DFT results

r2SCAN+SOC predicts that the neutral lanthanum self-interstitial in Mg4La2NiAu (No. 38) (supercell of 32 atoms) has an electronic density of states near the Fermi level (within about 0.4 eV) of 0.616 states/eV per atom.
GGA-PBEsol gives Au substituting for Ni (site 2 of 4) in MnFe6Ni7 (P4/mmm) (14.3% Au) an electronic density of states near the Fermi level (within about 0.4 eV) of 0.916 states/eV per atom, a spin polarization ratio near the Fermi energy of -23.31 % and a largest on-site spin moment of 2.731 μ_B.
HSE predicts that the neutral carbon interstitial in Nb5Mo4Al (No. 123) (supercell of 40 atoms) has an electronic density of states near the Fermi level (within about 0.4 eV) of 0.524 states/eV per atom.
r²SCAN predicts that cadmium replacing gallium in AgGaAl5 (No. 123) (site fraction 1/4) has an electronic density of states near the Fermi level (within about 0.4 eV) of 0.379 states/eV per atom.
r²SCAN gives TaNi5PdAl (No. 123) an electronic density of states near the Fermi level (within about 0.4 eV) of 0.383 states/eV per atom and a ΔH_mix relative to TaPd6Al (P4/mmm) and TaNi6Al (P4/mmm) of 62.44 meV atom⁻¹.
TASK gives Mo4ReS8Se2 (No. 8) an electronic density of states near the Fermi level (within about 0.4 eV) of 0.447 states/eV per atom.
r²SCAN gives copper replacing iron (next to 4 Fe and 8 Pt) in Fe6CoPt2Ni (No. 99) (8.33% Cu-doped) an electronic density of states near the Fermi level (within about 0.4 eV) of 0.570 states/eV per atom, a spin polarization ratio near the Fermi energy of -54.24 %, a total spin moment per cell of 38.37 μ_B and a largest on-site spin moment of 3.380 μ_B.
BEEF-vdW predicts that gold replacing palladium (next to 8 Pd, 1 Ru and 5 Ti) in Ti3RuPd4 (No. 123) (site fraction 1/16) has an electronic density of states near the Fermi level (within about 0.4 eV) of 0.599 states/eV per atom.
r2SCAN+rVV10 predicts that Zr5Ir3 (No. 193) has an electronic density of states near the Fermi level (within about 0.4 eV) of 0.803 states/eV per atom.
r²SCAN gives a neutral Ge-on-Mn antisite (next to 8 Mn and 4 Si) in Mn6GeSi (P4/mmm) (32-atom cell) (remark: doubtful: the cells may be in different spin or electronic states, so their differences needn't come from the stated change) an electronic density of states near the Fermi level (within about 0.4 eV) of 0.633 states/eV per atom, a spin polarization ratio near the Fermi energy of -35.11 %, a total spin moment per cell of 60.25 μ_B and a largest on-site spin moment of 3.459 μ_B.
r²SCAN gives a neutral titanium antisite on the germanium site in TiIrGe (No. 62) (supercell of 24 atoms) an electronic density of states near the Fermi level (within about 0.4 eV) of 0.616 states/eV per atom.
HSEsol gives Zr4P3S (R-3m) an electronic density of states near the Fermi level (within about 0.4 eV) of 0.364 states/eV per atom.
rVV10 predicts that a neutral vacant iodine site (next to 1 Zr) in CuZrI6 (No. 5) (supercell of 32 atoms) (remark: doubtful: the moment doesn't fit the electron count, so bands are partly filled on this k-mesh) has an electronic density of states near the Fermi level (within about 0.4 eV) of 0.593 states/eV per atom, a spin polarization ratio near the Fermi energy of -7.69 %, a total spin moment per cell of 2.41 μ_B and a largest on-site spin moment of 0.254 μ_B.
GGA-PBEsol gives ScFe6Sn6 (No. 191) an electronic density of states near the Fermi level (within about 0.4 eV) of 0.834 states/eV per atom, a spin polarization ratio near the Fermi energy of -29.35 % and a largest on-site spin moment of 2.106 μ_B.
HSE gives silicon replacing gallium in AuCu2GaTe4 (No. 121) (site fraction 1/4) an electronic density of states near the Fermi level (within about 0.4 eV) of 0.453 states/eV per atom.
GGA-PBEsol predicts that LaGa2Ge2 (No. 164) has an electronic density of states near the Fermi level (within about 0.4 eV) of 0.346 states/eV per atom.
HSE gives V2W6CN7 (No. 156) an electronic density of states near the Fermi level (within about 0.4 eV) of 0.353 states/eV per atom.
GGA-PBEsol predicts that Mg substituting for Co in Heusler FeCo2Ge (Fm-3m) (1 in 16) has an electronic density of states near the Fermi level (within about 0.4 eV) of 1.028 states/eV per atom, a total spin moment per cell of 41.72 μ_B and a largest on-site spin moment of 2.815 μ_B.
HISS predicts that aluminum replacing platinum in CaPtGe (No. 44) (site fraction 1/8) has an electronic density of states near the Fermi level (within about 0.4 eV) of 0.217 states/eV per atom.
HISS predicts that tungsten replacing hafnium in HfTi4C5 (No. 166) (site fraction 1/4) has an electronic density of states near the Fermi level (within about 0.4 eV) of 0.112 states/eV per atom.
r2SCAN+rVV10 predicts that Ga substituting for Sn (8-fold site) in Hf5Sn4 (P63/mcm) (1 in 16) has an electronic density of states near the Fermi level (within about 0.4 eV) of 0.491 states/eV per atom.
r²SCAN gives a neutral H interstitial in SrAcFeO4 (I4mm) (35-atom cell) an electronic density of states near the Fermi level (within about 0.4 eV) of 0.234 states/eV per atom, a spin polarization ratio near the Fermi energy of -83.80 %, a total spin moment per cell of 23.75 μ_B and a largest on-site spin moment of 3.869 μ_B.
GGA-PBEsol gives zirconium replacing tantalum (4-fold site) in Ta10Ge5Si (No. 22) (site fraction 1/20) an electronic density of states near the Fermi level (within about 0.4 eV) of 0.346 states/eV per atom.
r2SCAN+SOC gives calcium replacing magnesium in Mg2YPt9 (No. 123) (site fraction 1/4) an electronic density of states near the Fermi level (within about 0.4 eV) of 0.741 states/eV per atom.